BiP3O9 in C2221 | r2SCAN shifted to the HSE06 gap | refractive index at 589 nm (along a) 1.74 | refractive index at 589 nm (along b) 1.73 | refractive index at 589 nm (along c) 1.72
orthorhombic Co2F3O in Cmcm | r2SCAN+U shifted to the HSE06 gap | refractive index at 589 nm (along a) 1.68 | refractive index at 589 nm (along b) 2.77 | refractive index at 589 nm (along c) 1.94
monoclinic intermetallic La3Au4In7 in C2/m | r²SCAN | elastic constant (C46) -1.4 GPa
tetragonal calcium lanthanum gallium nitride CaLa2GaN in P4/mmm | r2SCAN+rVV10 | plasma frequency 1.96 eV | rms Fermi velocity 3.40 ×10⁵ m/s | resistivity times mean free path 46.7 ×10⁻¹⁶ Ω m² | lowest plasma frequency 1.89 eV | highest plasma frequency 1.99 eV | resistivity times mean free path along best axis 45.5 ×10⁻¹⁶ Ω m²
monoclinic C8H8ClNO in Cc | r²SCAN | r2SCAN gap without the coupling 3.80 eV
orthorhombic BaGePt3Sb in Cmcm | r²SCAN | field gradient Vzz (Ba) 4.21 ×10²¹ V/m² | field gradient's asymmetry (Ba) 0.81 | quadrupole coupling size (Ba) 24.0 MHz | highest NQR line (Ba) 13.3 MHz | field gradient Vzz (Ge) -8.63 ×10²¹ V/m² | field gradient's asymmetry (Ge) 0.69
orthorhombic intermetallic Mg3HfPt4 in Pmma | r²SCAN | unscreened plasma energy of free electrons 4.77 eV | least unscreened plasma energy over polarisations 4.13 eV | lowest plasmon 14.57 eV | plasmonic quality −ε1/ε2 at 633 nm 0.41 | sunlight absorbed by an opaque piece 35 % | daylight through a 10 nm film 24 %
AuGaAl in F-43m | r²SCAN | bulk modulus 110 GPa
Ni8Pt3Ga in Cm | r²SCAN | states at the Fermi level 0.82 per eV per atom
monoclinic magnesium indium vanadium oxide MgInVO4 in C2/m | r2SCAN+U | energy above hull 62 meV/atom | density 5.11 g/cm³
monoclinic Au2Cl2ORb6 in C2/m | r2SCAN+rVV10 | energy above hull 72 meV/atom | cohesive energy 2.81 eV/atom | density 4.00 g/cm³ | formation energy with spin-orbit coupling -1.141 eV/atom
tetragonal intermetallic CaCuIn5 in P4/mmm | r²SCAN | volume 23.6 Å³/atom